DFT results

crystal	space group	case	method	remark	result
rhombohedral Ru3Te8	R-3, #148	Va_Ru⁰ center, 33-atom cell	DFT-r2SCAN	-	mean outward displacement of first-shell atoms from the defect site 0.089 angstrom; greatest distance moved by any host atom 0.523 angstrom
rhombohedral NbCrCN	R3m, #160	Nb_Cr⁰ center, 28-atom cell	DFT-r2SCAN	-	mean outward displacement of first-shell atoms from the defect site 0.041 angstrom; greatest distance moved by any host atom 0.060 angstrom
monoclinic Al3Ga3NAs5	Pm, #6	Ga_Al⁰ center (next to 1 N), 24-atom cell	DFT-r2SCAN	doubtful: the result may have an error that comes from the set-up or the analysis	mean outward displacement of first-shell atoms from the defect site 0.039 angstrom
tetragonal CuIrCa2N	P4/mmm, #123	Va_N⁰ center, 30-atom cell	DFT-r2SCAN	-	mean outward displacement of first-shell atoms from the defect site -0.150 angstrom; greatest distance moved by any host atom 0.150 angstrom
tetragonal Zn4CuHf5	P4/mmm, #123	Va_Zn⁰ center (site 2 of 2), 40-atom cell	DFT-r2SCAN	-	mean outward displacement of first-shell atoms from the defect site -0.078 angstrom; greatest distance moved by any host atom 0.141 angstrom
monoclinic PdPt2Fe8Mn	Pm, #6	Va_Fe⁰ center (site 1 of 5), 24-atom cell	DFT-PBEsol	not the ground state	mean outward displacement of first-shell atoms from the defect site -0.034 angstrom; greatest distance moved by any host atom 0.338 angstrom
tetragonal SnCu2Au2	I4mm, #107	Cu_Au⁰ center (10-fold site), 25-atom cell	DFT-r2SCAN	-	mean outward displacement of first-shell atoms from the defect site -0.086 angstrom; greatest distance moved by any host atom 0.127 angstrom
tetragonal Cu2RhTa	I-4m2, #119	Rh_Cu⁰ center (site 1 of 2), 36-atom cell	DFT-r2SCAN	-	mean outward displacement of first-shell atoms from the defect site 0.012 angstrom; greatest distance moved by any host atom 0.064 angstrom
monoclinic Al2Ga3In3P8	Pm, #6	Va_P⁰ center (site 5 of 8), 32-atom cell	DFT-r2SCAN	-	mean outward displacement of first-shell atoms from the defect site -0.063 angstrom; greatest distance moved by any host atom 0.773 angstrom
La3Ga3Ge	Imm2	neutral Ga-on-Ge antisite, 35-atom cell	DFT-r2SCAN	-	mean outward displacement of first-shell atoms from the defect site -0.027 angstrom; greatest distance moved by any host atom 0.032 angstrom
WSeS	P-6m2	neutral S vacancy, 24-atom cell	r2SCAN+rVV10	-	mean outward displacement of first-shell atoms from the defect site -0.037 angstrom; greatest distance moved by any host atom 0.040 angstrom
tetragonal Ga7PdY2	P4mm, #99	Va_Y⁰ center (next to 16 Ga), 30-atom cell	DFT-r2SCAN	-	mean outward displacement of first-shell atoms from the defect site -0.025 angstrom; greatest distance moved by any host atom 0.076 angstrom
PtNiCuAl3	P3m1	neutral Al vacancy (next to 6 Al, 3 Cu, 2 Ni and 3 Pt), 36-atom cell	DFT-r2SCAN	-	mean outward displacement of first-shell atoms from the defect site -0.157 angstrom; greatest distance moved by any host atom 0.937 angstrom
HfIr6Ga5	Immm	neutral Ir-on-Ga antisite (next to 4 Ga, 2 Hf and 8 Ir), 24-atom cell	DFT-r2SCAN	-	mean outward displacement of first-shell atoms from the defect site 0.003 angstrom; greatest distance moved by any host atom 0.057 angstrom
triclinic Sn8Pb2Se5Te5	P1, #1	Va_Te⁰ center (site 3 of 5), 40-atom cell	DFT-r2SCAN	-	mean outward displacement of first-shell atoms from the defect site -0.288 angstrom; greatest distance moved by any host atom 1.082 angstrom
monoclinic Pt5Mn3	P2/m, #10	Va_Mn⁰ center (next to 2 Mn and 10 Pt), 32-atom cell	DFT-PBEsol	-	mean outward displacement of first-shell atoms from the defect site -0.021 angstrom; greatest distance moved by any host atom 0.058 angstrom